Computed values

## cubic ZnSe(110)/cubic ZnS(110) heterojunction
r²SCAN+rVV10 with dielectric-dependent hybrid r²SCAN band edges results
remark: this method missed its lab check
conduction band offset (ZnSe relative to ZnS): -0.46 eV

## orthorhombic Ba<sub>3</sub>P<sub>4</sub>(110)/monoclinic GaTe(20-1) heterojunction
r²SCAN+rVV10 with HSE06 band edges results
valence band offset (Ba<sub>3</sub>P<sub>4</sub> relative to GaTe): 1.00 eV
conduction band offset (Ba<sub>3</sub>P<sub>4</sub> relative to GaTe): 0.42 eV

## Ru<sub>2</sub>B<sub>3</sub> contact to Ge(100)
r²SCAN results
interfacial energy: 1.17 J m-2

## tetragonal InGaP<sub>2</sub>(100) [zincblende (110)]/tetragonal ZnSnAs<sub>2</sub>(110) heterojunction
r²SCAN+rVV10 with dielectric-dependent hybrid r²SCAN band edges results
remark: not checked against measurements
valence band offset (InGaP<sub>2</sub> relative to ZnSnAs<sub>2</sub>): -0.53 eV
conduction band offset (InGaP<sub>2</sub> relative to ZnSnAs<sub>2</sub>): 0.74 eV

## hexagonal Ti<sub>2</sub>AlN(10-10) deposited on orthorhombic GaO<sub>2</sub>H(100)
r²SCAN+rVV10 results
remark: this method failed a lab check: work of separation
work of separation per unit area: 1.01 J m-2

## orthorhombic MgB<sub>7</sub>(001) deposited on orthorhombic CaNb<sub>2</sub>O<sub>4</sub>(010)
r²SCAN+rVV10 results
work of separation per unit area: 1.70 J m-2
minimum interfacial distance: 1.97 Å
interfacial dipole: 1.94 eV

## CuSe<sub>2</sub> contact to β-Ga<sub>2</sub>O<sub>3</sub>(001)
r²SCAN with HSE06 band edges results
remark: this method failed its lab check
Φ<sub>Bn</sub>: 1.24 eV
Φ<sub>Bp</sub>: 2.94 eV

## amorphous Ge0.9Sc0.1O1.42N0.35 on 4H-SiC
r²SCAN results
remark: a learned potential made the glass
density ρ of the insulating film: 3.925 g/cc
high-frequency dielectric constant of the insulator: 3.097

## Pt<sub>3</sub>Sn(111) on a diamond-structured C(111) substrate
r²SCAN+rVV10 with HSE06 band edges results
Φ<sub>Bn</sub>: 3.75 eV

## tetragonal TiAl<sub>3</sub>(001) deposited on orthorhombic BaTiO<sub>3</sub>(010)
r²SCAN+rVV10 results
remark: this method failed a lab check: work of separation
work of separation per unit area: 1.68 J m-2

## tetragonal BaTiO<sub>3</sub>(100)/cubic NbFeSb(110) heterojunction
r²SCAN+rVV10 with HSE06 band edges results
valence band offset (BaTiO<sub>3</sub> relative to NbFeSb): -2.66 eV
conduction band offset (BaTiO<sub>3</sub> relative to NbFeSb): -0.63 eV

## Bi in place of Si at the interface of NiSi(100) on Si(111), 1.3×10¹⁴ per cm²
r²SCAN results
remark: an idealized interface; this method failed its lab check
ΔSBH for electrons (doped − undoped): 0.01 eV

## SiGe channel with an a-Al<sub>0.7</sub>Sm<sub>0.3</sub>O<sub>1.5</sub> dielectric
dielectric-dependent PBE0 results
remark: a learned potential made the glass; this method failed its lab check; 4f levels left out
computed gate dielectric bandgap: 6.583 eV

## cubic BeTe(110)/tetragonal InGaP<sub>2</sub>(100) [zincblende (110)] heterojunction, lattice match 2
r²SCAN+rVV10 with HSE06 band edges results
remark: not checked against measurements
valence band offset (BeTe relative to InGaP<sub>2</sub>): 0.09 eV
conduction band offset (BeTe relative to InGaP<sub>2</sub>): 0.69 eV

## hexagonal Ti<sub>5</sub>Si<sub>3</sub>(0001) deposited on tetragonal TaNi<sub>2</sub>(110)
r²SCAN+rVV10 results
work of separation per unit area: 4.30 J m-2
minimum interfacial distance: 2.24 Å
contact potential difference Φ(Ti<sub>5</sub>Si<sub>3</sub>) − Φ(TaNi<sub>2</sub>): -0.49 eV

## hexagonal CdS(10-10)/tetragonal BaTe<sub>3</sub>(100) heterojunction
r²SCAN+rVV10 with HSE06 band edges results
valence band offset (CdS relative to BaTe<sub>3</sub>): -0.80 eV
conduction band offset (CdS relative to BaTe<sub>3</sub>): 0.00 eV

## 4H-SiC channel with an a-Sc<sub>0.9</sub>B<sub>0.1</sub>O<sub>1.5</sub> dielectric
r²SCAN with hybrid band edges results
remark: a learned potential made the glass
hole barrier height: 2.299 eV

## MoSeS/WSeTe bilayer
r²SCAN+rVV10 with HSE06 band edges results
conduction band offset (MoSeS relative to WSeTe): -1.089 eV

## AgTl on amorphous SiO2
r²SCAN with HSE06 band edges results
remark: a learned potential made the glass; doubtful
Φ<sub>Bp</sub>: 5.482 eV

## hexagonal TlInS<sub>2</sub>(0001)/cubic LiI(111) heterojunction
r²SCAN+rVV10 with HSE06 band edges results
valence band offset (TlInS<sub>2</sub> relative to LiI): 1.33 eV
conduction band offset (TlInS<sub>2</sub> relative to LiI): -2.85 eV

## ZrSe2 on MoSeTe
r²SCAN+rVV10 results
remark: unreliable, as it has next to no gap
adhesion energy: 15.86 meV/Å^2
interfacial distance: 3.654 Å
interfacial dipole: 0.27 eV

## C49-TiSi2 on ZnSe(110)
r²SCAN results
interfacial energy: 0.61 J m-2

## amorphous BeO on monolayer WS2
r²SCAN results
remark: a learned potential made the glass; this method failed its lab check
density ρ of the insulating film: 2.383 g/cc
high-frequency dielectric constant of the insulator: 2.650

## NiSi contact to GaSb(110)
r²SCAN with HSE06 band edges results
remark: this method failed a lab check: a barrier's change between two contacts on one III–V crystal; this method failed a lab check: a barrier's change between two nitrides or other such compounds on Si or Ge
Φ<sub>Bn</sub>: 0.29 eV
Φ<sub>Bp</sub>: 0.25 eV